Simulation summary

- film of rhombohedral InF3(10-14) on cubic ZnTe(110): r²SCAN+rVV10 work per unit area to separate the interface into two free surfaces 0.797 J/m², minimum interfacial distance 2.01 angstrom, interface dipole Δ 1.21 eV
- film of cubic InP(100) on orthorhombic PtGeSe(010): r²SCAN+rVV10 work per unit area to separate the interface into two free surfaces 1.30 J/m², minimum interfacial distance 2.34 angstrom, interface dipole Δ 0.285 eV
- P-3m1 Ag2BaS2(0001) on F-43m InP(111)A, fit 2: r²SCAN+rVV10 with HSE06 band edges band offset VBM(Ag2BaS2) − VBM(InP) -0.472 eV, band offset CBM(Ag2BaS2) − CBM(InP) 0.133 eV
- SrGe on top of Si(100): DFT (r2SCAN) interface energy 0.520 J/m²